DFT results

According to DFT-r2SCAN, a neutral Zn vacancy (site 4 of 5) in HgZn5Se3Te3 in Cm (36-atom cell) has a mean outward shift of the defect site's first shell of neighbours of -0.176 Å and a largest shift of a host atom of 0.226 Å.

At the DFT-HSE06 level, HfWNbC3 in P3m1, #156 shows a density of states within about 0.4 eV of the Fermi level of 0.270 states/eV per atom.

According to HISS, the Y4N2S2Se(010) surface in C2/m, #12 (7.6 Å film) has an ionization potential of 5.3 eV.

At the DFT-PBEsol level, Ag4Al3 in C2/m, #12 shows a lattice constant a of 12.07 Å, a lattice constant b of 2.866 Å, a lattice constant c of 7.148 Å, a density of 7.527 g/cm³, a mean distance to the nearest neighbour of 2.731 Å and a β of the conventional cell of 113.9 °.

According to DFT-HSE06, Zr2AuC in Cmcm, #63 has a computed band gap of 0.0 eV.

According to DFT-r2SCAN, a neutral Ca vacancy (next to 2 Ag and 6 Ga) in Ca6AgGa5 in Cmmm (36-atom cell) has a mean outward shift of the defect site's first shell of neighbours of -0.699 Å and a largest shift of a host atom of 2.498 Å.

At the DFT (LDA) level, Ge substituting for As in AgAl3As2Se2 in P-4m2, #115 (1 in 8) shows a computed widest gap near the Fermi level of 0.709 eV and a computed gap between filled and empty levels of 0.000 eV.

At the DFT-PBEsol level, B substituting for C in V4Au2CN in P-3m1, #164 (1 in 4) shows a density of states within about 0.4 eV of the Fermi level of 0.659 states/eV per atom.